amorphous SiO2 with 4.1 OH per nm², reaction O-[C4H12NSi]* + MoCp2H2 → O-MoH(C5H5)2* + [C4H12NSi]H (MoCp2H2 = bis(cyclopentadienyl)dihydridomolybdenum) at a full inhibitor layer of bis(dimethylamino)dimethylsilane (bound by SiMe2(NMe2)2 + H* → SiC4H12N* + C2H7N; 2.1 per nm²), 1.45 nm² cell
functional: optB88-vdW//r2SCAN+rVV10
remark: not checked against measurements; from a constrained structure, not a true saddle; one patch of a glass that a learned potential made; the slab has a lower form
transition-state energy relative to the separated reactants: 2.82 eV
surface reaction barrier starting from the adsorbed state: 3.91 eV

bare Ru(0001), reaction MoCl5 → MoCl4* + Cl* at a full inhibitor layer of acetic acid (bound by AcOH → C2H3O2* + ½ H2; 7.6 per nm²), less one molecule per cell,, 1.57 nm² cell
functional: optB88-vdW//r2SCAN+rVV10
remark: not checked against measurements; from a constrained structure, not a true saddle; the inhibitors move aside, over an unknown barrier; the top may be a constrained point on the way into the layer
transition-state energy relative to the separated reactants: -0.97 eV
inhibitor-induced shift in transition-state energy (inhibited minus uninhibited surface, each at its best site): 3.99 eV